Calculated properties

* Ca3AsP2 [P-62m]: r²SCAN+rVV10 crystal density 2.89 g cm⁻³, formation energy with respect to competing phases 10 meV per atom, cohesive energy per atom 4.08 eV per atom
* SiTe (silicon monotelluride) [Cmc21]: r²SCAN+rVV10 crystal density 4.50 g cm⁻³, formation energy with respect to competing phases 59 meV per atom, cohesive energy per atom 3.67 eV per atom
* Rh2HfSi [Fm-3m]: r2SCAN meta-GGA crystal density 11.46 g cm⁻³, formation energy with respect to competing phases 220 meV per atom, cohesive energy per atom 6.32 eV per atom, electronic DOS g(E_F) 0.86 per eV per atom
* LaTaON2 (lanthanum tantalum oxynitride) [Fmmm]: r2SCAN meta-GGA crystal density 9.20 g cm⁻³, formation energy with respect to competing phases 49 meV per atom, cohesive energy per atom 7.04 eV per atom
* Sn2Se3 (tin sesquiselenide) [P-3m1]: r²SCAN+rVV10 crystal density 6.03 g cm⁻³, formation energy with respect to competing phases 24 meV per atom, cohesive energy per atom 3.44 eV per atom, electronic DOS g(E_F) 0.32 per eV per atom
* TiSb2 (titanium diantimonide) [I4/mcm]: r2SCAN meta-GGA crystal density 7.42 g cm⁻³, formation energy with respect to competing phases -38 meV per atom, cohesive energy per atom 3.66 eV per atom, electronic DOS g(E_F) 0.18 per eV per atom
* Li2EuSiSe4 [I-42m]: r2SCAN meta-GGA crystal density 4.55 g cm⁻³, formation energy with respect to competing phases 4 meV per atom, cohesive energy per atom 3.88 eV per atom
* KLiTiF6 [P21/c]: r2SCAN meta-GGA crystal density 2.77 g cm⁻³, formation energy with respect to competing phases 3 meV per atom, cohesive energy per atom 4.89 eV per atom
* Li6Sr2Mg [P-3m1]: r2SCAN meta-GGA crystal density 1.54 g cm⁻³, formation energy with respect to competing phases 24 meV per atom, cohesive energy per atom 1.64 eV per atom, electronic DOS g(E_F) 0.55 per eV per atom
* TiV2O4 [P-1]: r²SCAN+U crystal density 4.75 g cm⁻³, formation energy with respect to competing phases 51 meV per atom
* Li13Ag3 [Amm2]: r2SCAN meta-GGA crystal density 2.41 g cm⁻³, formation energy with respect to competing phases 14 meV per atom, cohesive energy per atom 1.89 eV per atom, electronic DOS g(E_F) 0.39 per eV per atom
* Cu2MgSiSe4 [Pmn21]: r2SCAN meta-GGA crystal density 4.69 g cm⁻³, formation energy with respect to competing phases 13 meV per atom, cohesive energy per atom 3.68 eV per atom [experiment: density 4.676 g/cm³ (orthorhombic, single crystal, calculated from X-ray cell)]
* Y2PbTe [R-3m]: r²SCAN+rVV10 crystal density 7.05 g cm⁻³, formation energy with respect to competing phases 16 meV per atom, cohesive energy per atom 4.78 eV per atom, electronic DOS g(E_F) 0.16 per eV per atom
* MgTeO4 [P2/c]: r²SCAN+rVV10 crystal density 5.48 g cm⁻³, formation energy with respect to competing phases -56 meV per atom, cohesive energy per atom 4.46 eV per atom
* Tl2Ca3I8 [C2/m]: r²SCAN+rVV10 crystal density 4.49 g cm⁻³, formation energy with respect to competing phases 40 meV per atom, cohesive energy per atom 3.22 eV per atom
* Sb4Te3 [R-3m]: optB86b-vdW crystal density 6.43 g cm⁻³, formation energy with respect to competing phases 2 meV per atom, electronic DOS g(E_F) 0.04 per eV per atom